HISS gives interstitial Al in diamond cubic Si in Fd-3m (net spin 1 μB at charge +2 and 0 μB at charge +1) (remark: such values missed their lab check) a lattice relaxation energy in charge state +2, starting from the relaxed structure of charge state +1 of 0.01 eV, a S (q = +2, from the q = +1 geometry) of 0.31, an effective phonon energy at charge +2, +2/+1 configuration coordinate of 35 meV, a lattice relaxation energy in charge state +1, starting from the relaxed structure of charge state +2 of 0.01 eV, a S (q = +1, from the q = +2 geometry) of 0.30 and an effective phonon energy at charge +1, +2/+1 configuration coordinate of 35 meV. HSE06 (relaxed in HSE06) + transition-state theory with r2SCAN prefactors predicts that single hydrogen atom at an oxygen vacancy site in amorphous In-Ga-Zn oxide, cation ratio In:Ga:Zn = 1:4:1 (average over sites) (remark: a learned potential made the glass; not checked against measurements) has a log10 of the hop rate (s⁻¹) for the lowest-barrier H jump between metal atoms, charge state +1, 100 °C of -13.5, a log10 of the hop rate (s⁻¹) for the lowest-barrier H jump between metal atoms, charge state +1, 250 °C of -5.8 and a log10 of the hop rate (s⁻¹) for the lowest-barrier H jump between metal atoms, charge state +1, 400 °C of -1.5.